Simulation summary

formula  space group  system  functional  result  observed
sodalite-type Li<sub>4</sub>Al<sub>3</sub>Si<sub>3</sub>O<sub>12</sub>Cl  -  -  r2SCAN+rVV10  mean atomic volume 12.8 Å^3/atom  -
BSBr  Cc  -  r2SCAN+D4  E<sub>f</sub> -0.48 eV per atom  -
KNaAl2Te4  P4/mcc  -  r2SCAN+rVV10  magnetization M 0.00 μ_B/atom  -
LiCl  P63mc  -  r2SCAN meta-GGA  incompressibility 26 GPa  LiCl (Fm-3m): bulk modulus 31.8 GPa (adiabatic)
Tl2GeI4  P-62m  -  r2SCAN+rVV10  mean atomic volume 37.4 Å^3/atom  -
HfRh<sub>2</sub>Be  Fm-3m, No. 225  -  r2SCAN meta-GGA  crystal density 11.55 g cm⁻³; DOS(E<sub>F</sub>) 0.098 per eV per atom  -
NaZnPS<sub>4</sub>  I-4, No. 82  -  r2SCAN+rVV10  computed direct band gap 3.48 eV  -
Cs<sub>2</sub>PbF<sub>4</sub>  Aea2, No. 41  -  HSE06 hybrid DFT  computed direct band gap 5.07 eV; computed E<sub>g</sub> (with SOC) 4.33 eV  -
Li<sub>11</sub>Si<sub>6</sub>As<sub>5</sub>Te<sub>22</sub>  C2, No. 5  gap: HSE06, wavelength: 589, thickness: 30  an independent-particle absorption spectrum (r2SCAN+rVV10, shifted to HSE06's gap)  computed offset of the absorption edge above E<sub>g</sub> 0.23 eV; n(589 nm) 4.94; Δn at 589 nm 0.573  -
CaScB<sub>4</sub>C<sub>2</sub>  Immm, No. 71  -  r2SCAN meta-GGA  frequency of the highest optical mode at q = 0 neglecting LO–TO splitting 1415 cm-1; frequency of the lowest-lying optical mode 99 cm-1; RMS phonon frequency 604 cm-1  -
Ag3TaTe4  P-43m  -  HSE06 hybrid DFT  computed energy band gap 1.94 eV  -
K<sub>2</sub>BeGeSe<sub>4</sub>  I-42m, No. 121  -  r2SCAN+rVV10  E<sub>f</sub> -0.97 eV per atom  -